First-principles data

Al2WTa5C4 (space group P-3m1, #164), neutral point defect Va_W, 48-atom supercell by DFT (r2SCAN) → mean outward displacement of first-shell atoms from the defect site 0.012 Å, maximum host-atom displacement 0.072 Å
Zn9Mg2Sr (space group C2/m, #12), neutral point defect Zn_Mg, 36-atom supercell by DFT (r2SCAN) → mean outward displacement of first-shell atoms from the defect site -0.013 Å, maximum host-atom displacement 0.054 Å
UCs2O2Cl4 (space group C2/m, #12), neutral point defect Va_U, 36-atom supercell by DFT-PBEsol → mean outward displacement of first-shell atoms from the defect site -1.523 Å, maximum host-atom displacement 1.619 Å
Sn5Cu4Au2Pd (space group P3m1, #156), neutral point defect Sn_Cu (site 1 of 4), 36-atom supercell by DFT (r2SCAN) → mean outward displacement of first-shell atoms from the defect site 0.191 Å, maximum host-atom displacement 0.233 Å
PdRhY2 (space group P4/mmm, #123), neutral point defect Va_Y, 32-atom supercell by DFT (r2SCAN) → mean outward displacement of first-shell atoms from the defect site -0.014 Å, maximum host-atom displacement 0.398 Å
Sc5Si3 (space group P63/mcm), neutral Sc vacancy (8-fold site), 32-atom cell by DFT (r2SCAN) → mean outward displacement of first-shell atoms from the defect site 0.000 Å, maximum host-atom displacement 0.162 Å
GaV3C2 (space group P63/mmc, #194), neutral point defect Va_Ga, 48-atom supercell by DFT (r2SCAN) → mean outward displacement of first-shell atoms from the defect site -0.004 Å, maximum host-atom displacement 0.059 Å
In5GaP5As (space group P3m1), neutral Ga vacancy, 48-atom cell by DFT (r2SCAN) → mean outward displacement of first-shell atoms from the defect site 0.045 Å, maximum host-atom displacement 0.319 Å